Computed values

Calculations on K on W's site in WSi2 (space group I4/mmm) with DFT-r2SCAN yield a Bader charge of K of 0.43 e, a magnetic moment of K of 0 μB, a relaxation volume of 15.5 Å³, a shortest K-Si distance of 2.72 Å and a shortest K-W distance of 3.22 Å.